MACE-MPA-0 (machine-learned potential) run on Ba3Lu2Se6 in I4/mmm, tetragonal finished: volume = 34 Å³/atom
SCAN run on KInCl3 in R-3, rhombohedral finished: volume = 31 Å³/atom
r2SCAN run on MnRhCoSi in F-43m, cubic, -3% isotropic strain within the (001) plane finished: volume = 12 Å³/atom
r2SCAN run on Pd4Ag2Hg in Immm finished: volume = 16 Å³/atom
GFN1-xTB (tight binding) run on B6NP5 in Pmm2, orthorhombic finished: volume = 11 Å³/atom
r2SCAN run on Ru3GaC in Pm-3m, cubic finished: volume = 13 Å³/atom
PBEsol run on CsKNb2O6 in Amm2, orthorhombic finished: volume = 14 Å³/atom
PBEsol run on μ-Nb6Co7 in R-3m finished: volume = 13 Å³/atom